First-principles data

| formula | system | functional | remark | result |
|---|---|---|---|---|
| Σ33 (225)[1-10] symmetric tilt grain boundary in fcc Au | - | LAK + Landauer transport | the same calculation in r2SCAN missed its lab check; may include another fault beside the boundary; a lower structure may exist; may depend on the cell's size; the boundary changed form in its last relaxation | specific resistance 0.124 fΩ m²; mean electron reflection probability 9.79 %; Landauer conductance per area 0.7882 ×10¹⁵ S/m² |
| the fcc Cu(111) / 3 S atoms per nm² / fcc Cu(111) junction | listed from the bottom up, close-packed rows parallel, the two leads twinned | r2SCAN + Landauer transport | this method missed its lab check on sharp joins of pure metals; an idealized interface | specific resistance 0.377 fΩ m²; mean electron reflection probability 29.6 %; Landauer conductance per area 0.7853 ×10¹⁵ S/m² |
| C11b MoSi$_2$ ($\bar{1}$ 1 $\bar{8}$)/(7 1 2) 65° asymmetric grain boundary | - | LAK + Landauer transport | the same calculation in r2SCAN missed its lab check on pure metals' clean boundaries; a form of nearly equal energy has another resistance; sensitive to the cell, as the crystal has few channels | specific resistance 52.1 fΩ m²; mean electron reflection probability (incident from the (-1 1 -8) grain) 85.9 %; mean electron reflection probability (incident from the (7 1 2) grain) 84.2 %; Landauer conductance per area 0.01634 ×10¹⁵ S/m² |
| Os-rich antiphase boundary formed on (1 0 0) between domains of CsCl-type OsAl displaced by 1/2[1 $\bar{1}$ 1] | - | r2SCAN + Landauer transport | this method missed its lab check on pure metals' clean boundaries | specific resistance 4.29 fΩ m²; mean electron reflection probability 84.4 %; Landauer conductance per area 0.1966 ×10¹⁵ S/m² |
| (20$\bar{2}$3) twin GB in TaN (WC prototype) | - | LAK + Landauer transport | the same calculation in r2SCAN missed its lab check on pure metals' clean boundaries; a lower structure may exist; sensitive to the cell, as the crystal has few channels | specific resistance 86.6 fΩ m²; mean electron reflection probability 66.3 %; Landauer conductance per area 0.007653 ×10¹⁵ S/m² |
| Σ19 (331)[1-10] symmetric tilt grain boundary in bcc W | - | PBEsol + spin-orbit coupling + Landauer transport | the same calculation in r2SCAN missed its lab check | specific resistance 1.56 fΩ m²; mean electron reflection probability 54.5 %; Landauer conductance per area 0.3501 ×10¹⁵ S/m² |
| Al-rich antiphase boundary on (1 0 0) with displacement vector 1/2[1 -1 0] in L12 Al3Sc | - | LAK + Landauer transport | the same calculation in r2SCAN missed its lab check on pure metals' clean boundaries | specific resistance 1.38 fΩ m²; mean electron reflection probability 44.4 %; Landauer conductance per area 0.3230 ×10¹⁵ S/m² |
| the fcc Rh(111) / 3.6 B atoms per nm² / fcc Rh(111) junction | listed from the bottom up, close-packed rows parallel, the two leads aligned | PBEsol + Landauer transport | the same calculation in r2SCAN missed its lab check on sharp joins of pure metals; an idealized interface | specific resistance 0.127 fΩ m²; mean electron reflection probability 21.6 %; Landauer conductance per area 1.699 ×10¹⁵ S/m² |
| ($\bar{1}$ 0 2)//(0 2 $\bar{1}$) asymmetric boundary (113°) in MnP-structured NiSi | - | r2SCAN + Landauer transport | this method missed its lab check on pure metals' clean boundaries | specific resistance 2.16 fΩ m²; mean electron reflection probability (incident from the (-1 0 2) grain) 55.5 %; mean electron reflection probability (incident from the (0 2 -1) grain) 54.5 %; Landauer conductance per area 0.2546 ×10¹⁵ S/m² |
| Σ37 (743)[-111] symmetric tilt grain boundary in CsCl-type RuAl | - | PBEsol + Landauer transport | the same calculation in r2SCAN missed its lab check on pure metals' clean boundaries; may depend on the cell's size | specific resistance 0.739 fΩ m²; mean electron reflection probability 50.3 %; Landauer conductance per area 0.6799 ×10¹⁵ S/m² |
| the Σ61 (11 1 0)[001] symmetric tilt grain boundary in bcc Mo | - | PBEsol + Landauer transport | the same calculation in r2SCAN missed its lab check | specific resistance 0.306 fΩ m²; mean electron reflection probability 28.1 %; Landauer conductance per area 0.9162 ×10¹⁵ S/m² |
| hcp Ru(0001) / C49 ZrSi2(001) junction | written bottom/top, 17:4 surface unit cells matched, mismatch strain up to 1.9%, each crystal twisted by 11° from the previous one (close-packed rows) | LAK + Landauer transport | the same calculation in r2SCAN missed its lab check on sharp joins of pure metals; an idealized interface; may not be converged | specific resistance 3.70 fΩ m²; mean electron reflection probability (incident from the lower Ru) 89.0 %; mean electron reflection probability (incident from the upper ZrSi2) 48.8 %; Landauer conductance per area 0.1864 ×10¹⁵ S/m² |
| bcc molybdenum (110) junction with an approximately 7 Å thick melt-quenched MoO$_2$ film at the interface | minimum-energy sample out of 3 small ones, bottom layer first, close-packed directions ∥ | LDA + Landauer transport | the same calculation in r2SCAN missed its lab check on sharp joins of pure metals; a learned potential made the glass; the film has reacted with the leads; its magnetic state is unsure | specific resistance 5.48 fΩ m²; mean electron reflection probability 86.9 %; Landauer conductance per area 0.1585 ×10¹⁵ S/m² |
| [1$\bar{1}$0] asymmetric tilt boundary Σ3(22$\bar{1}$)/(001) in BCC Nb | - | PBEsol + Landauer transport | the same calculation in r2SCAN missed its lab check | specific resistance 0.504 fΩ m²; mean electron reflection probability (incident from the (22-1) grain) 48.5 %; mean electron reflection probability (incident from the (001) grain) 49.8 %; Landauer conductance per area 0.9754 ×10¹⁵ S/m² |
| (323) twin boundary in C11b WSi$_2$ | - | r2SCAN + Landauer transport | this method missed its lab check on pure metals' clean boundaries; sensitive to the cell, as the crystal has few channels; may not be converged | specific resistance 16.2 fΩ m²; mean electron reflection probability 69.7 %; Landauer conductance per area 0.04300 ×10¹⁵ S/m² |
| asymmetric ($\bar{3}$ $\bar{2}$ 3)/($\bar{1}$ $\bar{3}$ 8) interface between θ-CuAl$_2$ grains misoriented by 32° | - | r2SCAN + Landauer transport | this method missed its lab check on pure metals' clean boundaries | specific resistance 0.968 fΩ m²; mean electron reflection probability (incident from the (-3 -2 3) grain) 47.1 %; mean electron reflection probability (incident from the (-1 -3 8) grain) 51.9 %; Landauer conductance per area 0.5113 ×10¹⁵ S/m² |
| the Σ3 (331)/(5 5 11)[1-10] asymmetric tilt grain boundary in fcc Ir | - | PBEsol + Landauer transport | the same calculation in r2SCAN missed its lab check | specific resistance 0.253 fΩ m²; mean electron reflection probability (incident from the (331) grain) 33.4 %; mean electron reflection probability (incident from the (5 5 11) grain) 34.2 %; Landauer conductance per area 1.333 ×10¹⁵ S/m² |
| Σ5 (740)/(810)[001] asymmetric tilt grain boundary in fcc Al | - | PBEsol + Landauer transport | the same calculation in r2SCAN missed its lab check | specific resistance 0.357 fΩ m²; mean electron reflection probability (incident from the (740) grain) 33.9 %; mean electron reflection probability (incident from the (810) grain) 36.2 %; Landauer conductance per area 0.9816 ×10¹⁵ S/m² |
| asymmetric 10.9° tilt grain boundary about [0001], (1 -2 1 0)/(1 -3 2 0) in hcp Ru | - | LAK + Landauer transport | the same calculation in r2SCAN missed its lab check; a lower structure may exist; a form of nearly equal energy has another resistance | specific resistance 0.352 fΩ m²; mean electron reflection probability (incident from the (1 -2 1 0) grain) 33.3 %; mean electron reflection probability (incident from the (1 -3 2 0) grain) 34.8 %; Landauer conductance per area 0.9674 ×10¹⁵ S/m² |
| C54 TiSi2(001) / 7 atomic planes of N-terminated rock-salt TaN(111) / C54 TiSi2(001) junction | in bottom-up order, commensurate supercell of 3:7:3 surface cells, at most 0.4% strain, close-packed directions of adjacent crystals misoriented by 18° then 18°, a shortest and c longest | r2SCAN + Landauer transport | this method missed its lab check on sharp joins of pure metals; an idealized interface | specific resistance 3.72 fΩ m²; mean electron reflection probability 66.8 %; Landauer conductance per area 0.1794 ×10¹⁵ S/m² |
| the fcc Cu(111) / Al3-terminated C15 Al2La(111) junction | listed from the bottom up, matched at 16:3 surface cells, strained by up to 0.8%, each crystal's close-packed rows turned from the last one's by 30° | LAK + Landauer transport | the same calculation in r2SCAN missed its lab check on sharp joins of pure metals; an idealized interface; a lower structure may exist | specific resistance 2.10 fΩ m²; mean electron reflection probability (incident from the lower Cu) 75.9 %; mean electron reflection probability (incident from the upper Al2La) 36.5 %; Landauer conductance per area 0.2679 ×10¹⁵ S/m² |
| C54 TiSi2(001) / 7 atomic planes of N-terminated rock-salt TiN(111) / bcc Mo(110) junction | in bottom-up order, commensurate supercell of 7:18:20 surface cells, at most 3.1% strain, close-packed directions of adjacent crystals misoriented by 15° then 0°, a shortest and c longest | r2SCAN + Landauer transport | this method missed its lab check on sharp joins of pure metals; an idealized interface; may not be converged; a lower structure may exist | specific resistance 3.90 fΩ m²; mean electron reflection probability (incident from the lower TiSi2) 63.5 %; mean electron reflection probability (incident from the upper Mo) 83.8 %; Landauer conductance per area 0.1892 ×10¹⁵ S/m² |
| FeB-type TiSi(010)–F–FeB-type TiSi(010) junction with 7.7 F atoms per nm² | from bottom to top, no twist between close-packed directions | r2SCAN + Landauer transport | this method missed its lab check on sharp joins of pure metals; an idealized interface; it has moments that may be an artifact | specific resistance 6.39 fΩ m²; mean electron reflection probability 61.5 %; Landauer conductance per area 0.09624 ×10¹⁵ S/m² |
| IrAl(110)/TiN(111)/IrAl(110) sandwich with CsCl-type IrAl and 7 atomic planes of Ti-terminated rock-salt TiN | stack listed bottom to top, 6:10:6 surface unit cells, maximum strain 1.3%, twist between close-packed rows of successive crystals 19° then 19° | LAK + Landauer transport | the same calculation in r2SCAN missed its lab check on sharp joins of pure metals; an idealized interface | specific resistance 11.8 fΩ m²; mean electron reflection probability 76.4 %; Landauer conductance per area 0.06477 ×10¹⁵ S/m² |
| the bcc Mo(110) / I4/mmm Pt2Si(112) junction | listed from the bottom up, matched at 6:2 surface cells, strained by up to 2.9%, each crystal's close-packed rows turned from the last one's by 16° | PBEsol + Landauer transport | the same calculation in r2SCAN missed its lab check on sharp joins of pure metals; an idealized interface | specific resistance 1.91 fΩ m²; mean electron reflection probability (incident from the lower Mo) 71.5 %; mean electron reflection probability (incident from the upper Pt2Si) 56.9 %; Landauer conductance per area 0.3362 ×10¹⁵ S/m² |
| bcc Mo(001) / Al-terminated θ-CuAl2(001) junction | written bottom/top, 4:1 surface unit cells matched, mismatch strain up to 2.5%, each crystal twisted by 45° from the previous one (close-packed rows) | r2SCAN + Landauer transport | this method missed its lab check on sharp joins of pure metals; an idealized interface; it has moments that may be an artifact | specific resistance 4.50 fΩ m²; mean electron reflection probability (incident from the lower Mo) 85.6 %; mean electron reflection probability (incident from the upper CuAl2) 82.4 %; Landauer conductance per area 0.1867 ×10¹⁵ S/m² |
| Σ5 (210)[001] symmetric tilt grain boundary in rock-salt TiN | - | LAK + Landauer transport | the same calculation in r2SCAN missed its lab check on pure metals' clean boundaries | specific resistance 1.87 fΩ m²; mean electron reflection probability 69.6 %; Landauer conductance per area 0.3730 ×10¹⁵ S/m² |
| the asymmetric 33.6° grain boundary (-2 -13 5)/(-3 -3 2) (Σ33) in fcc Ag | - | PBEsol + Landauer transport | the same calculation in r2SCAN missed its lab check | specific resistance 0.210 fΩ m²; mean electron reflection probability (incident from the (-2 -13 5) grain) 15.9 %; mean electron reflection probability (incident from the (-3 -3 2) grain) 15.0 %; Landauer conductance per area 0.7380 ×10¹⁵ S/m² |
| Co substituting for Si at the asymmetric 61.9° grain boundary (1 -5 5)/(-7 -1 1) (Σ17) in fluorite CoSi2 | most stable configuration found, antisite areal density 3.96 nm⁻² | LAK + Landauer transport | the same calculation in r2SCAN missed its lab check on pure metals' clean boundaries; may depend on the cell's size; without spin, though a magnetic state lies lower; may not be converged | specific resistance 3.54 fΩ m²; mean electron reflection probability (incident from the (1 -5 5) grain) 73.9 %; mean electron reflection probability (incident from the (-7 -1 1) grain) 73.5 %; Landauer conductance per area 0.2080 ×10¹⁵ S/m² |
| the hcp Ru(0001) / C49 HfSi2(001) junction | listed from the bottom up, matched at 17:4 surface cells, strained by up to 1.8%, each crystal's close-packed rows turned from the last one's by 11° | PBEsol + Landauer transport | the same calculation in r2SCAN missed its lab check on sharp joins of pure metals; an idealized interface; may not be converged | specific resistance 3.34 fΩ m²; mean electron reflection probability (incident from the lower Ru) 87.7 %; mean electron reflection probability (incident from the upper HfSi2) 50.8 %; Landauer conductance per area 0.2073 ×10¹⁵ S/m² |
| the (10-14)[1-210] symmetric tilt grain boundary in hcp Re | - | PBEsol + Landauer transport | the same calculation in r2SCAN missed its lab check | specific resistance 0.774 fΩ m²; mean electron reflection probability 52.9 %; Landauer conductance per area 0.6836 ×10¹⁵ S/m² |
| ($\bar{1}$ 1 11)//($\bar{7}$ 7 5) asymmetric tilt boundary between CsCl-type NiAl grains misoriented by 55.9° about [110] | - | r2SCAN + Landauer transport | this method missed its lab check on pure metals' clean boundaries; a form of nearly equal energy has another resistance | specific resistance 0.769 fΩ m²; mean electron reflection probability (incident from the (-1 1 11) grain) 41.7 %; mean electron reflection probability (incident from the (-7 7 5) grain) 46.5 %; Landauer conductance per area 0.5735 ×10¹⁵ S/m² |